Calculated properties

With DFT-r2SCAN, we obtain for Co2Fe3 (No. 12) (under biaxial strain of -2.4% in the (001) plane) a DOS within ~0.2 eV of EF of 0.458 states/eV per atom, a degree of spin polarisation around EF of -40.06 %, a highest spin moment of any atom of 2.829 μB, a strain energy per atom of 18.18 meV atom⁻¹ and an average in-plane stress (tensile positive) of -10.72 GPa. With PET-OMat-S (machine-learned potential), we obtain for Tl2HSCl (No. 99) (remark: without LO-TO splitting) a highest Γ-point phonon frequency of 2584 cm⁻¹.